First-principles data

r2SCAN meta-GGA predicts that Ba10SbP7 (C2) has an avg. NN distance (P) of 2.700 Å and an avg. NN distance (Sb) of 3.406 Å.
r2SCAN+rVV10 gives Hg4C4PN7 (P1) an avg. NN distance (P) of 1.746 Å.
r2SCAN meta-GGA gives Rb2P3N3 (Fmmm) an avg. NN distance (P) of 1.552 Å.
r2SCAN meta-GGA gives In4BP3Sb2 (Cm) an avg. NN distance (P) of 2.355 Å.